Computed values

gallium antimonide (GaSb) [F-43m], [221] tensile deformation with full transverse and shear relaxation by DFT-r2SCAN → [1-10] lateral strain at a longitudinal tensile strain of 1% -0.1 %, [1-10] lateral strain at a longitudinal tensile strain of 2.5% -0.2 %, [1-10] lateral strain at a longitudinal tensile strain of 5% -0.3 %, [1-10] lateral strain at a longitudinal tensile strain of 7.5% -0.3 %, [1-10] lateral strain at a longitudinal tensile strain of 10% -0.4 %, [1-10] lateral strain at a longitudinal tensile strain of 12.5% -0.5 %
BaZrO3 [Pm-3m], cubic perovskite structure, in tension along [100], other stresses relaxed by DFT-r2SCAN (remark: past the first instability in r2SCAN) → transverse strain ε_⊥ orthogonal to [010] and the load under an applied tensile strain of 5% -1.0 %, transverse strain ε_⊥ orthogonal to [010] and the load under an applied tensile strain of 7.5% -1.4 %, transverse strain ε_⊥ orthogonal to [010] and the load under an applied tensile strain of 10% -1.8 %, transverse strain ε_⊥ orthogonal to [010] and the load under an applied tensile strain of 12.5% -2.1 %, transverse strain ε_⊥ orthogonal to [010] and the load under an applied tensile strain of 15% -2.4 %, transverse strain ε_⊥ orthogonal to [010] and the load under an applied tensile strain of 17.5% -2.7 %
silica (SiO2) [P41212], low-cristobalite structure, pulled along [001], all other stress components zero by DFT-r2SCAN (remark: past the first instability in r2SCAN) → transverse strain ε_⊥ orthogonal to [100] and the load under an applied tensile strain of 5% 0.8 %, transverse strain ε_⊥ orthogonal to [100] and the load under an applied tensile strain of 7.5% 1.3 %, transverse strain ε_⊥ orthogonal to [100] and the load under an applied tensile strain of 10% 1.8 %, transverse strain ε_⊥ orthogonal to [100] and the load under an applied tensile strain of 12.5% 2.4 %, transverse strain ε_⊥ orthogonal to [100] and the load under an applied tensile strain of 15% 2.3 %, transverse strain ε_⊥ orthogonal to [100] and the load under an applied tensile strain of 15.6% 2.1 %
zirconium nitride (ZrN) [Fm-3m], [210] tensile deformation with full transverse and shear relaxation by DFT-r2SCAN → [001] lateral strain at a longitudinal tensile strain of 15% -2.2 %, [001] lateral strain at a longitudinal tensile strain of 17.5% -2.5 %, [001] lateral strain at a longitudinal tensile strain of 20% -2.8 %
tungsten (W) [Pm-3n], A15-type structure, tensile axis [110], uniaxial stress state by DFT-r2SCAN (remark: past the first instability in r2SCAN) → [001] lateral strain at a longitudinal tensile strain of 17.5% -2.6 %, [001] lateral strain at a longitudinal tensile strain of 20% -2.9 %, [001] lateral strain at a longitudinal tensile strain of 22.5% -3.2 %, [001] lateral strain at a longitudinal tensile strain of 25% -3.5 %